First-principles data

Calculations on AgLi2PS4 in I-42m with GGA-PBEsol yield a static k value of 7.9.
Calculations on PtPdSe4 in P21/c (+4.5% biaxial strain in the (001) plane, other dimensions held) with rVV10 (remark: without LO-TO splitting) yield a highest optical phonon frequency at Γ of 214 cm⁻¹.
Calculations on YNi2GeP in I4mm with HSE yield a formation enthalpy of -0.97 eV atom⁻¹.
With HSE06+D3(BJ), we obtain for PdSnS4 in C2/m an average volume per atom of 19.4 A^3/atom.